crystal & system & method & remark & Al 2p3/2 XPS peak position on a binding-energy scale zeroed at the adsorbate-free surface's vacuum level and calibrated with one measured line [eV] \\
\hline
clean α-Al2O3(0001) surface & surface Al atom (bonded to 3 O, and to F of the adsorbate; 0.5 Å above the adsorbate-free surface's top heavy atom) beside reacted HF (split into F (on Al) and H (on O)), surface coverage 0.73 nm⁻² & PBEsol ΔSCF on r2SCAN+rVV10 geometries & its lab check passed, but had no case like this; its calibration, in a metal, may not carry over; other products may be lower & 78.48 \\